Calculated properties

vacuum-separated Hf0.5Zr0.5O2 (010) slab containing 6 cation layers and constructed from the monoclinic structure (space group P21/c), interleaved Hf and Zr planes, each face modified by 2 replacement(s) of one O with 2 F per 27 Å² cell by one-shot HSE06 on r2SCAN+rVV10 orbitals and geometries (remark: this method missed its lab check; the k-mesh can miss a band edge) => ionisation energy (from the bulk band edge, face with the higher vacuum level) 9.78 eV, ionisation energy (from the bulk band edge, face with the lower vacuum level) 8.95 eV
vacuum-separated HfO2 (101) slab containing 5 cation planes and constructed from the tetragonal structure (space group P42/nmc), indices for (a, b, c) = (3.6, 3.6, 5.2) Å, 5 H2O(ads) per 45 Å² on each side by one-shot HSE06 on r2SCAN+rVV10 orbitals and geometries (remark: not checked against measurements; it may have no barrier to the lower form; some molecules are loosely bound and turn easily; sensitive to the arrangement of H; only metastable; the k-mesh can miss a band edge) => ionisation energy (mean of both faces) 6.38 eV, electron affinity (mean of both faces) 0.75 eV
a free-standing (-111) film of 3 cation layers cut from monoclinic (P21/c) ZrO2, with 4 H2O taken up on each face per 44 Å² cell by r2SCAN+rVV10 (remark: the same calculation in HSE06 missed its lab check; some molecules are loosely bound and turn easily; sensitive to the arrangement of H; the k-mesh can miss a band edge) => ionisation energy (from the bulk band edge, face with the higher vacuum level) 5.64 eV